low-density non-crystalline InGaZnO₄ (mass density 5.53 g/cm³), O atom (bonded to 2 Ga and 1 Zn at 1.85 to 1.96 Å), non-defective cell, melt-quench realization 4 by HSE06 on r2SCAN geometries (remark: such values missed their lab check; a learned potential made the glass) -> ¹⁷O quadrupole coupling constant (C_Q) 5.36 MHz